DFT results

RPBE at r2SCAN's lattice gives the (S$_{C}$–O$_{C}$) defect complex in 4H-silicon carbide (4H polytype, charge +1, C1 symmetry, atom: the defect's O, with 3 Si as neighbours) (remark: may depend on the cell's size and k-points) a single-atom (Einstein) wavenumber (stiffest axis, with all other atoms held) of 520 cm-1.

RPBE at r2SCAN's lattice gives Ge on Si's site next to interstitial O in alpha-quartz SiO2 in P3221 (charge -2, C1 symmetry, atom: the defect's O, with 1 Si and 1 Ge as neighbours) a single-atom (Einstein) wavenumber (stiffest axis, with all other atoms held) of 709 cm-1.

RPBE at r2SCAN's lattice gives the (O$_{i}$–Zr$_{Hf}$) defect complex in monoclinic hafnium oxide (charge +2, C1 symmetry, atom: the defect's O, with 2 O and 2 Hf as neighbours) a single-atom (Einstein) wavenumber (stiffest axis, with all other atoms held) of 584 cm-1.

r2SCAN gives Mg$_{Si}$ in silicon (charge -2, Td symmetry, atom: the defect's Mg, with 4 Si as neighbours) a single-atom (Einstein) wavenumber (stiffest axis, with all other atoms held) of 313 cm-1, a single-atom (Einstein) wavenumber (middle axis, with all other atoms held) of 313 cm-1, a single-atom (Einstein) wavenumber (softest axis, with all other atoms held) of 307 cm-1 and a single-atom (Einstein) wavenumber (stiffest axis, with all other atoms held, 64-site cell, one k-point) of 326 cm-1.